{"compound": "Sc2PdCu2", "system": "(110) surface slab, thickness ≈ 12 Å, indices referred to the ordered cell, Ag substituted for the outermost Cu", "method": "r²SCAN", "work function [eV]": 4.0}
{"compound": "NbNiCuAl(110) slab", "space_group": "F-43m", "system": "film 10.6 angstroms in thickness", "method": "HSE12", "work function [eV]": 4.6}